First-principles data

Task: estimate the r²SCAN result for PtV5 in C2/m.
Answer: interband ε2 (0.5 eV) 91, interband ε2 (0.75 eV) 65, interband ε2 (1 eV) 55, interband ε2 (1.25 eV) 49, interband ε2 (1.5 eV) 42 and interband ε2 (2 eV) 26

Q: What does r2SCAN+U give for Bi2Co2O7 in Fd-3m?
A: The interband ε2 (0.5 eV) is 0.05, the interband ε2 (0.75 eV) is 0.12, the interband ε2 (1 eV) is 2.3, the interband ε2 (1.25 eV) is 12, the interband ε2 (1.5 eV) is 24 and the interband ε2 (2 eV) is 8.1.

Task: estimate the r²SCAN result for Cu3MgPt4 in Pmma.
Answer: interband ε2 (3 eV) 12 and interband ε2 (5 eV) 5.6

Task: estimate the r²SCAN result for Cu3Ga4La2Sn in P-4m2.
Answer: interband ε2 (3 eV) 14 and interband ε2 (5 eV) 9.2

Q: What does r²SCAN give for In8Y in I4/mmm?
A: The interband ε2 (0.5 eV) is 208, the interband ε2 (0.75 eV) is 133, the interband ε2 (1 eV) is 92, the interband ε2 (1.25 eV) is 74, the interband ε2 (1.5 eV) is 49 and the interband ε2 (2 eV) is 23.

Task: estimate the r2SCAN+rVV10 result for BiPt2Se3 in P-3m1.
Answer: interband ε2 (3 eV) 13 and interband ε2 (5 eV) 6.9

Task: estimate the r²SCAN result for PtZr2 in Pnma.
Answer: interband ε2 (0.5 eV) 59, interband ε2 (0.75 eV) 45, interband ε2 (1 eV) 37, interband ε2 (1.25 eV) 32, interband ε2 (1.5 eV) 26 and interband ε2 (2 eV) 20

Task: estimate the r²SCAN result for Fe2GaIr in F-43m.
Answer: interband ε2 (0.5 eV) 32, interband ε2 (0.75 eV) 22, interband ε2 (1 eV) 15, interband ε2 (1.25 eV) 10, interband ε2 (1.5 eV) 18 and interband ε2 (2 eV) 26

Task: estimate the r²SCAN result for Sr3LaAu4 in Im-3m.
Answer: interband ε2 (3 eV) 4.7 and interband ε2 (5 eV) 5.6

Q: What does r²SCAN give for P2Ti5 in C2/c?
A: The interband ε2 (3 eV) is 12 and the interband ε2 (5 eV) is 9.3.

Q: What does r²SCAN give for Y6PtP2Se3 in C2/m?
A: The interband ε2 (3 eV) is 5.8 and the interband ε2 (5 eV) is 7.7.

Task: estimate the r²SCAN result for AlCu2GaSr in P4/nmm.
Answer: interband ε2 (3 eV) 4.1 and interband ε2 (5 eV) 5.6

Task: estimate the r²SCAN result for Mg4CuAg3 in P4/mmm.
Answer: interband ε2 (0.5 eV) 19, interband ε2 (0.75 eV) 22, interband ε2 (1 eV) 8.9, interband ε2 (1.25 eV) 8.7, interband ε2 (1.5 eV) 10 and interband ε2 (2 eV) 21

Q: What does r²SCAN give for Ca2Ge3Ir4Ta in P-4m2?
A: The interband ε2 (3 eV) is 14 and the interband ε2 (5 eV) is 8.9.

Task: estimate the r²SCAN result for Cu6PdRh in P4/mmm.
Answer: interband ε2 (3 eV) 12 and interband ε2 (5 eV) 6.1

Q: What does r²SCAN give for AcCu2Al in R-3m?
A: The interband ε2 (0.5 eV) is 46, the interband ε2 (0.75 eV) is 40, the interband ε2 (1 eV) is 34, the interband ε2 (1.25 eV) is 25, the interband ε2 (1.5 eV) is 22 and the interband ε2 (2 eV) is 13.